{"compound": "In_i near the a-HfO2/a-InGaZn4O7 interface", "system": "0.4 Å into the amorphous HfO2 from interface 1, bonded to 4 O at charge +3, bonded to 3 O at charge +1", "method": "r2SCAN", "remark": "one site in one model; one charge is only metastable; includes a wider rearrangement of the stack; the defect moves or rebonds away from this site; not converged with the cell's size; the same calculation in HSE06 missed its lab check", "Fermi level above the amorphous InGaZn4O7 VBM at which charge states +2 and +1 have equal formation energy [eV]": 1.81}